Simulation summary

With DFT (LDA), we obtain for LiInRuH6 (P312, No. 149) a hole mass (harmonic mean over directions) of 1.250 m_e, an elastic constant C11 of 151.5 GPa, an elastic constant C12 of 83.55 GPa, an elastic constant C13 of 8.89 GPa and an elastic constant C33 of 54.80 GPa. Calculations on Mg3O2Se (Immm, No. 71) with PBEsol+D3(BJ) (remark: doubtful) yield a hole mass (harmonic mean over directions) of 0.433 m_e. With mTASK, we obtain for NaBeP (P-6m2) a hole mass (harmonic mean over directions) of 0.428 m_e. Calculations on CsNaPdH2 (I4mm, No. 107) with mBJ yield a hole mass (harmonic mean over directions) of 0.921 m_e. Calculations on PbMg5Se6 (C2/m, No. 12) with DFT (r2SCAN) yield a hole mass (harmonic mean over directions) of 0.653 m_e. Calculations on PbZnSe2 (R3m, No. 160) with DFT (LDA) yield a hole mass (harmonic mean over directions) of 0.617 m_e, a shear modulus (Hill average) of 17.75 GPa, a Young's modulus (Hill average) of 47.36 GPa, an elastic constant C11 of 77.15 GPa and an elastic constant C12 of 36.89 GPa. With DFT-PBEsol, we obtain for BeCd2STe2 (I-4m2) a hole mass (harmonic mean over directions) of 0.237 m_e, a shear modulus (Hill average) of 21.04 GPa, a Young's modulus (Hill average) of 55.78 GPa, an elastic constant C11 of 85.24 GPa and an elastic constant C12 of 27.30 GPa. Calculations on Cs2ZnSiTe4 (I-42m, No. 121) with r²SCAN+SOC yield a hole mass (harmonic mean over directions) of 0.512 m_e. With WC, we obtain for RbLiS (P4/nmm, No. 129) a hole mass (harmonic mean over directions) of 1.049 m_e. With rVV10, we obtain for CaMn2O8 (P-3m1, No. 164) (remark: doubtful) a hole mass (harmonic mean over directions) of 2.690 m_e. With rMS-RPBEl, we obtain for Cd3InGa2P3Se3 (Cm, No. 8) a hole mass (harmonic mean over directions) of 0.178 m_e and an energy of mixing from CdInPSe and CdGaPSe in the R3m structure of -2.214 meV/atom. Calculations on Sc3In2AlN6 (P-3m1, No. 164) with DFT-PBEsol yield a hole mass (harmonic mean over directions) of 0.632 m_e, a shear modulus (Hill average) of 117.5 GPa, a Young's modulus (Hill average) of 296.4 GPa, an elastic constant C11 of 396.6 GPa and an elastic constant C12 of 129.9 GPa. With DFT-PBEsol, we obtain for TiGeO4 (I-4m2, No. 119) a hole mass (harmonic mean over directions) of 1.776 m_e. Calculations on Ge2Y2S5 (P-3m1, No. 164) with LDA (VWN) yield a hole mass (harmonic mean over directions) of 0.960 m_e. With r²SCAN+D3(BJ), we obtain for La2Y2O4TeSe (Amm2) a hole mass (harmonic mean over directions) of 0.578 m_e, a highest zone-centre vibration of the computed cell of 582.6 cm⁻¹ and an energy of mixing from LaYO2Te and LaYO2Se in the I4mm structure of 7.079 meV/atom. Calculations on Ca2Cu4Te3Se (Cm, No. 8) with DFT (LDA) yield a hole mass (harmonic mean over directions) of 0.202 m_e. With DFT (r2SCAN), we obtain for AgHg2ScSe4 (I-42m, No. 121) a hole mass (harmonic mean over directions) of 1.552 m_e. Calculations on lanthanum oxytelluride (La2O2Te) (P-3m1, No. 164) with TM yield a hole mass (harmonic mean over directions) of 0.556 m_e. Calculations on NiS6F2 (C2/m) with r²SCAN+rVV10 yield a hole mass (harmonic mean over directions) of 1.321 m_e. With DFT (r2SCAN), we obtain for Mg2Sb3As (C2, No. 5) (remark: doubtful) a hole mass (harmonic mean over directions) of 0.329 m_e. With DFT-PBEsol, we obtain for La3YAg4Te8 (P1, No. 1) a hole mass (harmonic mean over directions) of 0.367 m_e, a shear modulus (Hill average) of 18.45 GPa, a Young's modulus (Hill average) of 48.28 GPa, a highest zone-centre vibration of the computed cell of 177.1 cm⁻¹, an energy of mixing from YAgTe2 and LaAgTe2 in the P212121 structure of 3.218 meV/atom and a Poisson's ratio (Hill average) of 0.309. Calculations on K2TlPO4 (I-42m) with HLE16 (remark: doubtful) yield a hole mass (harmonic mean over directions) of 7.607 m_e. Calculations on TlIn3H4Se4 (P1, No. 1) with rVV10 yield a hole mass (harmonic mean over directions) of 1.699 m_e. With PBEsol+U, we obtain for ZnIn2SeS3 (Cm, No. 8) a hole mass (harmonic mean over directions) of 0.394 m_e.